Q: What does DFT-PBEsol give for the (100) surface of Sr2GdO4 (Pbam) (12.2 Å film)?
A: The N(E) within ~0.2 eV of EF is 0.591 states/eV per atom, the electron spin polarization in an energy window around EF is 99.97 % and the largest single-site spin moment (m_max) is 6.653 Bohr magnetons.

Q: What does DFT-PBEsol give for Ru on the Ni site (site 1 of 3) in Pt₅Ni₃Si₈ (No. 6) (1 in every 6 substituted)?
A: The N(E) within ~0.4 eV of EF is 0.241 states/eV per atom.

Q: What does r²SCAN+SOC give for Cs₃RbTe₂Cl₈Br₄ (No. 115)?
A: The formation energy is -1.5 eV/atom.

Task: estimate the r²SCAN+D3(BJ)-ATM result for a Sr₂Cu₂ZnO₂Se₂(100) slab (No. 139) (film 8.1 angstroms in thickness).
Answer: conduction band minimum below the vacuum level 3.1 eV

Q: What does vdW-DF-cx give for a Sr₂InSn(110) slab (No. 225) (film 5.6 angstroms in thickness) (remark: doubtful)?
A: The N(E) within ~0.2 eV of EF is 0.716 states/eV per atom.

Q: What does DD-PBE0 give for N on the O site (site 1 of 3) in BaPbHf₂O₆ (No. 44) (1 in every 18 substituted)?
A: The net spin magnetic moment per cell is 1 Bohr magnetons.

Task: estimate the r²SCAN+SOC result for VNb₂TaC₄ (No. 166).
Answer: N(E) within ~0.4 eV of EF 0.404 states/eV per atom

Q: What does r²SCAN+SOC give for a Ti₄AuZn(110) slab (No. 123) (film 6.4 angstroms in thickness)?
A: The electron work function is 4.2 eV.

Q: What does DFT (LDA) give for Ni₃Cu₂Al (No. 164) (remark: doubtful: it includes the strain energy of another functional's geometry)?
A: The formation energy is -0.3 eV/atom.

Q: What does DFT-PBEsol give for neutral I on the Pb site (8-fold site) in Pb₄F₇I (No. 63) (24-atom simulation cell) (remark: doubtful: the cell's symmetry or starting geometry may have kept it from a lower structure)?
A: The net spin magnetic moment per cell is 3 Bohr magnetons and the largest single-site spin moment (m_max) is 1.462 Bohr magnetons.

Task: estimate the DFT-PBEsol result for RhAl₆Ge₂ (No. 189).
Answer: N(E) within ~0.2 eV of EF 0.209 states/eV per atom, arithmetic mean of the Voigt and Reuss shear moduli 57.03 GPa, isotropic Young's modulus in the Voigt–Reuss–Hill (VRH) scheme 143.6 GPa, elastic stiffness c11 189.8 GPa, elastic stiffness c12 75.85 GPa and elastic stiffness c13 49.38 GPa

Q: What does DFT-r2SCAN give for Se on the N site (next to 4 Hf, 1 Nb and 1 Zr) in HfZr₃NbN₅ (No. 107) (1 in every 25 substituted) (remark: doubtful)?
A: The substitution energy E_sub is 4.3 eV.